Calculated properties

Within r2SCAN, the Si adatom on Mo/Si-terminated A15 Mo3Si(100) (bulk-terminated, minimum-surface-energy termination) (remark: not checked against measurements) is found to have an effective formation energy (stoichiometric bulk reference, 300 °C) of 0.76 eV.
the Ta adatom on Si-terminated C40 TaSi2(10-11) (top atoms shifted to the lowest form found in the cut's own cell) was studied in RPBE (remark: not checked against measurements; its lowest form is Ta on Si's site plus Si adatom), where its effective formation energy (stoichiometric bulk reference, 300 °C) equals 1.43 eV.
Within RPBE, the Pd adatom on Pd$_2$Si(11$\bar{2}$0) (Fe$_2$P prototype, Pd-terminated) (bulk-terminated, minimum-surface-energy termination) (remark: not checked against measurements; this ideal face wouldn't be stable in equilibrium; the crystal distorts easily, so it may depend on the cell) is found to have an effective formation energy (stoichiometric bulk reference, 300 °C) of -0.03 eV.
the Sc adatom on the Sc/Si-terminated (001) surface of CrB-type ScSi (unreconstructed surface) was studied in PBEsol (remark: not checked against measurements; uses lower magnetic states in which it wasn't relaxed), where its effective formation energy (stoichiometric bulk reference, 300 °C) equals 1.40 eV.
the Cu vacancy on Al/Cu-terminated θ-CuAl2(101) (top atoms shifted to the lowest form found in the cut's own cell) was studied in r2SCAN (remark: not checked against measurements; this form of the face wouldn't be stable in equilibrium), where its effective formation energy (stoichiometric bulk reference, 300 °C) equals 0.22 eV.
the Al adatom on RhAl(210) (CsCl prototype, Al-terminated) (bulk-terminated, minimum-surface-energy termination) was studied in RPBE (remark: not checked against measurements), where its effective formation energy (stoichiometric bulk reference, 300 °C) equals 1.21 eV.
the Si vacancy on Ni/Si-terminated fluorite NiSi2(110) (unreconstructed surface) was studied in r2SCAN (remark: not checked against measurements; which defect holds an off-stoichiometry is unsure; this ideal face wouldn't be stable in equilibrium), where its effective formation energy (stoichiometric bulk reference, 300 °C) equals 1.29 eV.
the Rh vacancy on Rh-terminated Pnma Rh2Si(100) (ideal cut, lowest-energy termination) was studied in r2SCAN (remark: not checked against measurements; a lower form of the defect may exist), where its effective formation energy (stoichiometric bulk reference, 300 °C) equals 0.27 eV.
Within r2SCAN, a Si$_{\mathrm{i}}$ center in Ni3 Si1 (Pm$\bar{3}$m) (remark: not checked against measurements; its lowest form is Si on Ni's site plus Ni interstitial; uses lower magnetic states in which it wasn't relaxed) is found to have an effective E$_f$ of the defect in stoichiometric material at 300 °C of 4.12 eV and an E$_{bind}$ (Si on Ni's site and Ni interstitial, energy cost of separating the pair) of 0.47 eV.
Within RPBE, the Ni adatom on Al-terminated D513 Ni2Al3(0001) (ideal cut, lowest-energy termination) (remark: not checked against measurements; this ideal face wouldn't be stable in equilibrium) is found to have an effective formation energy (stoichiometric bulk reference, 300 °C) of 0.59 eV.
A Zr$_{\mathrm{i}}$ center in Al3 Zr1 (Pm$\bar{3}$m) was studied in RPBE (remark: not checked against measurements), where its effective E$_f$ of the defect in stoichiometric material at 300 °C equals 3.15 eV.
Within PBEsol, a Vac$_{\mathrm{Al}}$ center in Al1 Au1 (P2$_1$/m) (unit cell angle β = 92°) (remark: the same calculation in r2SCAN missed its lab check on diffusion in compounds) is found to have an effective E$_f$ of the defect in stoichiometric material at 300 °C of 0.91 eV.
Within r2SCAN, the Al adatom on Al/Cu-terminated D513 Cu2Al3(10-10) (bulk-terminated, minimum-surface-energy termination) (remark: not checked against measurements; this ideal face wouldn't be stable in equilibrium) is found to have an effective formation energy (stoichiometric bulk reference, 300 °C) of -0.15 eV.
Within RPBE, a Vac$_{\mathrm{Si}}$ center in Ca1 Si1 (Cmcm) (remark: the same calculation in r2SCAN missed its lab check on diffusion in compounds) is found to have an effective E$_f$ of the defect in stoichiometric material at 300 °C of 1.23 eV.
adsorbed atomic Si on the Si-terminated surface of (011)-oriented C54 TiSi$_2$ (top atoms shifted to the lowest form found in the cut's own cell, with a the shortest axis and c the longest) was studied in RPBE (remark: not checked against measurements; its lowest form is Si vacancy plus 2 × Si adatom; this form of the face wouldn't be stable in equilibrium), where its effective formation energy (stoichiometric bulk reference, 300 °C) equals -0.39 eV.
Within r2SCAN, an Al$_{\mathrm{i}}$ center in Al1 Cu1 (C2/m) (unit cell angle β = 125°) (remark: not checked against measurements; its lowest form is Al on Cu's site plus Cu interstitial) is found to have an effective E$_f$ of the defect in stoichiometric material at 300 °C of 0.89 eV and an E$_{bind}$ (Al on Cu's site and Cu interstitial, energy cost of separating the pair) of 0.10 eV.